{"compound": "aqueous [WO2Cl(OH)2(H2O)]⁻", "system": "distorted octahedral, singlet", "method": "ωB97M-V/SMD//B3LYP-D4 with no outer waters", "Wiberg bond order from W to Cl": 0.35, "lowest Wiberg bond order from W to oxo": 1.62, "highest Wiberg bond order from W to oxo": 1.63, "Wiberg bond order from W to hydroxide": 0.75, "Wiberg bond order from W to water": 0.17}